Crystal; System; Method; Result
gaseous Ni(C6H14PSe2)2 (C6H14PSe2 has SMILES CC(C)P(=[Se])([Se-])C(C)C); from the crystal with space group P21/c, 2 formula units per primitive cell; rev-vdW-DF2; "μ 0.00 D; lowest normal-mode frequency (harmonic) 4 cm^-1; average length of the Ni–Se bonds 2.358 angstrom"
free pair of neutral palladium and osmium atoms; lowest electronic state found, positive if the Os end is positive; scalar-relativistic r2SCAN; "permanent dipole moment (PDM) at R = 1.5 Å 0.19 D; permanent dipole moment (PDM) at R = 1.6 Å 0.50 D; permanent dipole moment (PDM) at R = 1.8 Å -0.02 D; permanent dipole moment (PDM) at R = 2 Å -0.71 D; permanent dipole moment (PDM) at R = 2.2 Å -0.92 D"
free pair of neutral phosphorus and vanadium atoms; lowest electronic state found, positive if the V end is positive; scalar-relativistic r2SCAN; "permanent dipole moment (PDM) at R = 1 Å 2.26 D; permanent dipole moment (PDM) at R = 1.1 Å 2.01 D; permanent dipole moment (PDM) at R = 1.2 Å -0.73 D; permanent dipole moment (PDM) at R = 1.3 Å 0.38 D; permanent dipole moment (PDM) at R = 1.4 Å 1.18 D; permanent dipole moment (PDM) at R = 1.5 Å 1.89 D"
gaseous La(iPr-fmd)2; name: bis(N,N'-diisopropylformamidinato)lanthanum; ωB97M-V without VV10//ωB97X-D3(BJ); dipole moment μ 2.36 D
gaseous SiF3(Me-amd); name: (N,N'-dimethylacetamidinato)trifluorosilane; ωB97M-V without VV10//ωB97X-D3(BJ); dipole moment μ 6.88 D
gaseous Hf(OSiH2OSiH2OSiH2Cl)CpCl2; -; ωB97X-D3(BJ); μ 2.91 D
gaseous Ta(NMe2)4Cl; from the crystal with space group P21/c, 4 formula units per primitive cell; rev-vdW-DF2; "μ 3.78 D; average length of the Ta–Cl bonds 2.465 angstrom; average length of the Ta–N bonds 2.002 angstrom"
gaseous BMe2(CH2Ph); -; PBE0-D3(BJ); "molecular dipole moment 0.62 D; E_HOMO -6.72 eV; calculated ΔE_HOMO-LUMO 6.27 eV; zero-point energy (ZPE) 512.3 kJ mol⁻¹; standard molar entropy at 298 K 427 J/(mol K); ω of the strongest IR band (harmonic) 1330 cm^-1"
gaseous Hf(CH3O)(MeCp)2(NH2); -; ωB97X-D3(BJ); μ 1.20 D
gaseous Ga3(C6H14Sb)3(Me)6 (C6H14Sb has SMILES C[CH](C)[Sb-][CH](C)C); from the crystal with space group P21/c, 4 formula units per primitive cell; rev-vdW-DF2; "μ 0.92 D; average length of the Ga–C bonds 1.998 angstrom; average length of the Ga–Sb bonds 2.718 angstrom"
free pair of neutral carbon and tellurium atoms; lowest electronic state found, positive if the Te end is positive; scalar-relativistic r2SCAN; "permanent dipole moment (PDM) at R = 0.15 Å -1.57 D; permanent dipole moment (PDM) at R = 0.2 Å -1.41 D; permanent dipole moment (PDM) at R = 0.25 Å -1.70 D; permanent dipole moment (PDM) at R = 0.3 Å -2.07 D; permanent dipole moment (PDM) at R = 0.35 Å -2.78 D; permanent dipole moment (PDM) at R = 0.4 Å -3.80 D"
gaseous V(NEt2)4; -; PBE0-D3(BJ); "molecular dipole moment 0.05 D; E_HOMO -5.58 eV; calculated ΔE_HOMO-LUMO 4.99 eV; zero-point energy (ZPE) 1460.7 kJ mol⁻¹; standard molar entropy at 298 K 792 J/(mol K); ω of the strongest IR band (harmonic) 3124 cm^-1"
free pair of neutral nitrogen and selenium atoms; lowest electronic state found, positive if the Se end is positive; scalar-relativistic r2SCAN; "permanent dipole moment (PDM) at R = 0.125 Å 1.05 D; permanent dipole moment (PDM) at R = 0.15 Å 0.80 D; permanent dipole moment (PDM) at R = 0.2 Å 0.38 D; permanent dipole moment (PDM) at R = 0.25 Å 0.14 D; permanent dipole moment (PDM) at R = 0.3 Å -3.26 D; permanent dipole moment (PDM) at R = 0.35 Å 0.74 D"
gaseous [Hf(OH)4]2; -; PBE0-D3(BJ); "molecular dipole moment 0.03 D; E_HOMO -8.33 eV; calculated ΔE_HOMO-LUMO 7.75 eV; zero-point energy (ZPE) 272.0 kJ mol⁻¹; standard molar entropy at 298 K 603 J/(mol K); ω of the strongest IR band (harmonic) 257 cm^-1"
gaseous MgCl(OMe); -; PBE0-D3(BJ); "molecular dipole moment 1.62 D; E_HOMO -7.44 eV; calculated ΔE_HOMO-LUMO 6.00 eV; zero-point energy (ZPE) 111.6 kJ mol⁻¹; standard molar entropy at 298 K 316 J/(mol K); ω of the strongest IR band (harmonic) 1283 cm^-1"
gaseous AlC12H27O3, the monomer of Al2(OtBu)6; from the crystal with space group P-1, 1 formula unit per primitive cell, hypothetical packing copied from the In analogue, an ordered model of a disordered crystal; rev-vdW-DF2; "μ 0.01 D; lowest normal-mode frequency (harmonic) 19 cm^-1"
gaseous WF5(OtBu); -; PBE0-D3(BJ); "molecular dipole moment 6.00 D; E_HOMO -9.86 eV; calculated ΔE_HOMO-LUMO 6.46 eV; zero-point energy (ZPE) 362.9 kJ mol⁻¹; standard molar entropy at 298 K 501 J/(mol K); ω of the strongest IR band (harmonic) 680 cm^-1"
an isolated pair of neutral Mg and Re atoms; lowest electronic state found, positive if the Re end is positive; scalar-relativistic r2SCAN; "permanent dipole moment (PDM) at R = 1.2 Å -1.20 D; permanent dipole moment (PDM) at R = 1.3 Å -1.09 D; permanent dipole moment (PDM) at R = 1.4 Å 1.94 D; permanent dipole moment (PDM) at R = 1.5 Å -0.61 D; permanent dipole moment (PDM) at R = 1.6 Å -1.18 D; permanent dipole moment (PDM) at R = 1.8 Å -1.25 D"
gaseous Li(NEt2); -; PBE0-D3(BJ); "molecular dipole moment 4.89 D; E_HOMO -4.25 eV; calculated ΔE_HOMO-LUMO 3.21 eV; zero-point energy (ZPE) 358.8 kJ mol⁻¹; standard molar entropy at 298 K 354 J/(mol K); ω of the strongest IR band (harmonic) 2884 cm^-1"
gaseous Hf(NHSi(NH2)3)(CH3)2Cp; -; ωB97X-D3(BJ); μ 2.83 D
gaseous AlHCl2; -; PBE0-D3(BJ); "molecular dipole moment 1.05 D; E_HOMO -9.34 eV; calculated ΔE_HOMO-LUMO 7.85 eV; zero-point energy (ZPE) 25.9 kJ mol⁻¹; standard molar entropy at 298 K 289 J/(mol K); ω of the strongest IR band (harmonic) 655 cm^-1"
free pair of neutral argon and nickel atoms; lowest electronic state found, positive if the Ni end is positive; scalar-relativistic r2SCAN; "permanent dipole moment (PDM) at R = 1.1 Å 2.17 D; permanent dipole moment (PDM) at R = 1.2 Å 2.06 D; permanent dipole moment (PDM) at R = 1.3 Å 1.76 D; permanent dipole moment (PDM) at R = 1.4 Å 1.38 D; permanent dipole moment (PDM) at R = 1.5 Å 0.96 D; permanent dipole moment (PDM) at R = 1.6 Å 0.54 D"
gaseous Nb(SiH3)2Cp(CO)3; -; ωB97X-D3(BJ); μ 4.05 D
free pair of neutral magnesium and germanium atoms; lowest electronic state found, positive if the Ge end is positive; scalar-relativistic r2SCAN; "permanent dipole moment (PDM) at R = 1.8 Å -2.09 D; permanent dipole moment (PDM) at R = 2 Å -2.58 D; permanent dipole moment (PDM) at R = 2.2 Å -2.91 D; permanent dipole moment (PDM) at R = 2.4 Å -3.14 D"
gaseous MoF5(NMe2); -; PBE0-D3(BJ); "molecular dipole moment 6.03 D; E_HOMO -8.41 eV; calculated ΔE_HOMO-LUMO 3.82 eV; zero-point energy (ZPE) 245.8 kJ mol⁻¹; standard molar entropy at 298 K 448 J/(mol K); ω of the strongest IR band (harmonic) 703 cm^-1"
gaseous Cr(CO)5(PEt3); -; PBE0-D3(BJ); "molecular dipole moment 5.97 D; E_HOMO -6.46 eV; calculated ΔE_HOMO-LUMO 5.63 eV; zero-point energy (ZPE) 645.0 kJ mol⁻¹; standard molar entropy at 298 K 642 J/(mol K); ω of the strongest IR band (harmonic) 2047 cm^-1"
gaseous LaCp2(OtBu); -; PBE0-D3(BJ); "molecular dipole moment 0.78 D; E_HOMO -6.33 eV; calculated ΔE_HOMO-LUMO 5.08 eV; zero-point energy (ZPE) 764.1 kJ mol⁻¹; standard molar entropy at 298 K 594 J/(mol K); ω of the strongest IR band (harmonic) 781 cm^-1"
gaseous Li(triaz); triaz: 1,3-diisopropyltriazenido; PBE0-D3(BJ); "molecular dipole moment 3.66 D; E_HOMO -5.39 eV; calculated ΔE_HOMO-LUMO 4.65 eV; zero-point energy (ZPE) 536.2 kJ mol⁻¹; standard molar entropy at 298 K 446 J/(mol K); ω of the strongest IR band (harmonic) 1423 cm^-1"
free pair of neutral carbon and thallium atoms; lowest electronic state found, positive if the Tl end is positive; scalar-relativistic r2SCAN; "permanent dipole moment (PDM) at R = 0.5 Å -0.72 D; permanent dipole moment (PDM) at R = 0.6 Å -2.10 D; permanent dipole moment (PDM) at R = 0.7 Å -1.51 D; permanent dipole moment (PDM) at R = 0.8 Å -1.05 D; permanent dipole moment (PDM) at R = 0.9 Å -0.46 D; permanent dipole moment (PDM) at R = 1 Å 0.22 D"
gaseous Ti(N(CH3)2)3(HCOO); -; ωB97X-D3(BJ); μ 1.25 D
free pair of neutral potassium and zirconium atoms; lowest electronic state found, positive if the Zr end is positive; scalar-relativistic r2SCAN; "permanent dipole moment (PDM) at R = 0.6 Å 0.71 D; permanent dipole moment (PDM) at R = 0.7 Å 2.29 D; permanent dipole moment (PDM) at R = 0.8 Å 1.13 D; permanent dipole moment (PDM) at R = 0.9 Å 1.58 D; permanent dipole moment (PDM) at R = 1 Å 1.00 D; permanent dipole moment (PDM) at R = 1.1 Å 0.20 D"
gaseous In2C24H42, the dimer of In(C4H7)3 (C4H7 has SMILES C=C([CH2-])C); from the crystal with space group P21/c, 4 formula units per primitive cell; rev-vdW-DF2; μ 1.07 D